Relaxed structures from a DFT study of InCp adsorbed on hydroxylated α-Al2O3(0001), with 15.3 bridging OH per nm²

They can include metastable forms and reference structures, such as a clean host or a free molecule. Learned potentials proposed many of the starting structures, and made any amorphous part.

A slab (Al49C5H26InO84), relaxed in r2SCAN+rVV10 with the first 35 atoms held:
165
Lattice="12.5758 0 0 -6.2879 10.891 0 0 0 28" pbc="T T F"
Al 0.001 0 5
Al 8.085 1.556 5
Al 3.594 3.112 5
Al -0.897 4.668 5
Al 7.187 6.224 5
Al 2.696 7.78 5
Al -1.796 9.335 5
O 11.002 0.59 5.137
O 1.299 1.069 5.137
O 3.871 1.453 5.137
O 6.511 2.146 5.137
O 9.383 2.625 5.137
O -0.621 3.009 5.137
O 2.019 3.702 5.137
O 4.892 4.181 5.137
O 7.464 4.565 5.137
O -2.472 5.258 5.137
O 0.401 5.737 5.137
O 2.972 6.121 5.137
O 5.612 6.814 5.137
O -4.091 7.293 5.137
O -1.519 7.677 5.137
O 1.121 8.369 5.137
O 3.994 8.848 5.137
O 6.565 9.233 5.137
O -3.37 9.925 5.137
O -0.498 10.404 5.137
O 2.074 10.789 5.137
Al 5.391 1.038 6.002
Al 0.899 2.594 6.002
Al 8.984 4.149 6.002
Al 4.492 5.705 6.002
Al 0.001 7.261 6.002
Al -4.49 8.817 6.002
Al 3.594 10.373 6.002
Al 2.696 0.519 6.281
Al 10.78 2.075 6.281
Al 6.289 3.631 6.281
Al 1.797 5.187 6.281
Al -2.694 6.742 6.281
Al 5.39 8.299 6.281
Al 0.899 9.854 6.281
O 4.275 0.066 7.281
O 6.787 0.56 7.277
O 9.598 0.933 7.277
O -0.216 1.622 7.28
O 2.298 2.115 7.278
O 5.106 2.489 7.279
O 7.868 3.177 7.28
O 10.382 3.671 7.278
O 0.615 4.045 7.28
O 3.377 4.733 7.281
O 5.891 5.227 7.278
O 8.7 5.601 7.279
O -1.115 6.288 7.282
O 1.399 6.782 7.279
O 4.208 7.156 7.279
O 6.97 7.845 7.281
O -3.092 8.338 7.279
O -0.283 8.712 7.279
O 2.479 9.399 7.279
O 4.992 9.893 7.277
O -4.774 10.268 7.279
Al 3.595 3.11 8.15
Al -6.288 10.889 8.15
Al 8.086 1.554 8.151
Al -0.897 4.666 8.153
Al 7.188 6.222 8.15
Al 2.696 7.778 8.15
Al -1.794 9.334 8.151
Al 5.388 1.038 8.611
Al 0.894 2.594 8.612
Al 8.98 4.149 8.611
Al 4.489 5.707 8.611
Al -0.002 7.261 8.612
Al -4.493 8.818 8.611
Al 3.59 10.374 8.612
O 8.355 0.118 9.456
O 11.189 0.477 9.462
O 1.114 0.965 9.466
O 3.87 1.677 9.464
O 6.692 2.034 9.468
O 9.194 2.519 9.461
O -0.624 3.231 9.465
O 2.202 3.589 9.469
O 4.705 4.077 9.466
O 7.462 4.79 9.463
O -2.29 5.145 9.471
O 0.213 5.631 9.468
O 2.97 6.344 9.464
O 5.796 6.702 9.469
O 8.299 7.189 9.467
O -1.52 7.899 9.465
O 1.304 8.256 9.469
O 3.807 8.743 9.465
O 6.565 9.456 9.463
O -3.186 9.813 9.47
O -0.685 10.3 9.467
Al 2.696 0.518 10.385
Al 10.775 2.069 10.388
Al 6.291 3.629 10.383
Al 1.796 5.185 10.386
Al -2.693 6.74 10.386
Al 5.39 8.299 10.386
Al 0.901 9.854 10.39
Al 12.554 0.022 10.72
Al 8.063 1.573 10.723
Al 3.571 3.132 10.72
Al -0.922 4.683 10.726
Al 7.163 6.245 10.721
Al 2.673 7.8 10.721
Al -1.817 9.355 10.722
O 9.607 1.093 11.544
O 6.942 0.44 11.612
O -0.42 1.542 11.628
O 2.45 1.998 11.613
H 0.33 2.16 11.644
O 5.111 2.658 11.573
O 7.66 3.099 11.624
O -2.052 3.553 11.607
H 8.422 3.703 11.647
O 0.622 4.208 11.569
O 3.171 4.653 11.63
O 6.042 5.11 11.614
H 3.923 5.269 11.649
O 8.703 5.771 11.574
O -1.321 6.207 11.632
O 1.55 6.665 11.611
O 4.214 7.322 11.569
O 6.763 7.766 11.63
O -2.939 8.221 11.614
H 7.515 8.382 11.648
O -0.279 8.878 11.573
O 2.271 9.316 11.627
O 5.142 9.779 11.608
O -4.768 10.434 11.568
O -2.218 10.877 11.631
H 4.825 0.599 11.651
H -0.566 6.82 11.652
H 3.017 9.94 11.659
H 7.354 0.189 12.444
H 2.862 1.706 12.429
H -1.687 3.236 12.436
H 6.462 4.816 12.426
H 1.956 6.375 12.431
H -2.524 7.932 12.43
H 5.541 9.499 12.435
H 9.77 1.275 12.472
H 5.263 2.96 12.468
H 0.787 4.474 12.473
H 8.861 6.065 12.47
H 4.378 7.597 12.47
H -0.11 9.174 12.467
H -4.601 10.703 12.47
H 7.057 1.763 14.522
H 9.297 3.226 14.466
C 8.061 1.383 14.641
C 9.247 2.157 14.61
C 10.35 1.273 14.729
H 11.394 1.548 14.696
C 8.43 0.022 14.78
H 1.469 10.068 14.813
C 3.555 10.845 14.833
H 4.143 9.942 14.905
In 9.111 1.178 17.024

A slab (Al49C5H26InO84), relaxed in r2SCAN+rVV10 with the first 35 atoms held:
165
Lattice="12.5758 0 0 -6.2879 10.891 0 0 0 28" pbc="T T F"
Al 0.001 0 5
Al 8.085 1.556 5
Al 3.594 3.112 5
Al -0.897 4.668 5
Al 7.187 6.224 5
Al 2.696 7.78 5
Al -1.796 9.335 5
O 11.002 0.59 5.137
O 1.299 1.069 5.137
O 3.871 1.453 5.137
O 6.511 2.146 5.137
O 9.383 2.625 5.137
O -0.621 3.009 5.137
O 2.019 3.702 5.137
O 4.892 4.181 5.137
O 7.464 4.565 5.137
O -2.472 5.258 5.137
O 0.401 5.737 5.137
O 2.972 6.121 5.137
O 5.612 6.814 5.137
O -4.091 7.293 5.137
O -1.519 7.677 5.137
O 1.121 8.369 5.137
O 3.994 8.848 5.137
O 6.565 9.233 5.137
O -3.37 9.925 5.137
O -0.498 10.404 5.137
O 2.074 10.789 5.137
Al 5.391 1.038 6.002
Al 0.899 2.594 6.002
Al 8.984 4.149 6.002
Al 4.492 5.705 6.002
Al 0.001 7.261 6.002
Al -4.49 8.817 6.002
Al 3.594 10.373 6.002
Al 2.696 0.519 6.281
Al 10.78 2.075 6.281
Al 6.289 3.631 6.281
Al 1.797 5.187 6.281
Al -2.694 6.742 6.281
Al 5.391 8.298 6.281
Al 0.899 9.854 6.28
O 4.275 0.065 7.28
O 6.789 0.558 7.277
O 9.598 0.933 7.279
O -0.217 1.621 7.281
O 2.296 2.115 7.277
O 5.106 2.489 7.278
O 7.869 3.177 7.28
O 10.382 3.671 7.278
O 0.614 4.045 7.278
O 3.376 4.733 7.279
O 5.891 5.227 7.278
O 8.699 5.601 7.28
O -1.115 6.289 7.281
O 1.399 6.783 7.279
O 4.208 7.157 7.279
O 6.97 7.845 7.282
O -3.092 8.338 7.279
O -0.283 8.712 7.279
O 2.479 9.4 7.281
O 4.993 9.894 7.279
O -4.775 10.268 7.279
Al 8.085 1.554 8.15
Al 3.594 3.11 8.151
Al -0.897 4.666 8.15
Al 7.187 6.222 8.153
Al 2.697 7.778 8.15
Al -1.796 9.334 8.151
Al -6.285 10.89 8.151
Al 5.386 1.039 8.612
Al 0.897 2.594 8.611
Al 8.979 4.15 8.612
Al 4.489 5.705 8.611
Al -0.002 7.262 8.611
Al -4.493 8.817 8.612
Al 3.591 10.374 8.611
O 8.362 0.12 9.464
O 11.186 0.477 9.47
O 1.111 0.964 9.468
O 3.863 1.674 9.457
O 6.697 2.032 9.464
O 9.198 2.521 9.466
O -0.622 3.233 9.464
O 2.201 3.591 9.466
O 4.702 4.075 9.461
O 7.46 4.787 9.465
O -2.289 5.145 9.469
O 0.213 5.633 9.466
O 2.971 6.346 9.463
O 5.795 6.701 9.47
O 8.297 7.187 9.468
O -1.521 7.899 9.464
O 1.305 8.258 9.469
O 3.807 8.745 9.467
O 6.564 9.455 9.466
O -3.187 9.812 9.469
O -0.684 10.3 9.465
Al 2.697 0.518 10.391
Al 10.781 2.074 10.385
Al 6.283 3.626 10.389
Al 1.799 5.185 10.383
Al -2.695 6.741 10.386
Al 5.391 8.296 10.386
Al 0.9 9.854 10.384
Al 12.555 0.02 10.722
Al 8.062 1.578 10.721
Al 3.57 3.13 10.723
Al -0.92 4.688 10.721
Al 7.162 6.239 10.726
Al 2.672 7.8 10.721
Al -1.818 9.356 10.721
O 5.113 2.651 11.544
O 6.942 0.443 11.613
O 9.604 1.099 11.569
O -0.421 1.542 11.631
O 2.447 1.998 11.61
H 0.335 2.154 11.649
O 7.664 3.098 11.63
O -2.041 3.553 11.614
H 8.413 3.717 11.645
O 0.62 4.213 11.57
O 3.168 4.655 11.624
O 6.032 5.109 11.606
H 3.93 5.259 11.65
O 8.706 5.764 11.569
O -1.32 6.209 11.63
O 1.551 6.666 11.614
H -0.567 6.824 11.648
O 4.212 7.325 11.572
O 6.764 7.763 11.632
O -2.941 8.22 11.612
O -0.276 8.877 11.567
O 2.273 9.321 11.631
O 5.144 9.777 11.614
H 3.026 9.936 11.648
O -4.77 10.434 11.573
O -2.221 10.871 11.627
H 4.81 0.607 11.661
H 7.518 8.376 11.652
H 7.354 0.152 12.429
H -1.628 3.261 12.429
H 6.394 4.795 12.438
H 1.971 6.37 12.425
H -2.535 7.929 12.431
H 5.557 9.486 12.431
H 9.774 1.37 12.47
H 2.849 1.757 12.451
H 5.275 2.829 12.474
H 0.782 4.498 12.469
H 8.872 6.028 12.473
H 4.372 7.611 12.471
H -0.105 9.143 12.469
H -4.599 10.726 12.468
H 5.573 0.365 14.63
H 6.935 2.682 14.568
C 5.148 1.356 14.693
C 5.865 2.576 14.667
C 4.922 3.637 14.712
H 5.145 4.693 14.674
H 2.961 0.938 14.783
C 3.766 1.659 14.758
C 3.626 3.069 14.768
H 2.695 3.616 14.771
In 4.777 2.456 17.035
